Simulation summary

Compound, System, Method, Remark, ¹⁷O quadrupolar coupling constant C_Q [MHz], Electric field gradient asymmetry parameter
amorphous InGaZnO4 (cooled at 270 K/ps), "O atom (bonded to 1 In, 1 Ga and 1 Zn; 2.52 Å from the defect) at interstitial H (charge +1; as a hydroxyl; nearest metals Zn at 2.2 Å, Ga at 2.4 Å, Zn at 2.6 Å, Zn at 2.7 Å and In at 2.7 Å)", r2SCAN meta-GGA, such values missed their lab check; a learned potential made the glass, 6.73, 0.32